Computed values

With r2SCAN+rVV10, we obtain for CsLa2Ni2Se2 (space group R-3m) an enthalpy of formation of -1.21 eV atom⁻¹.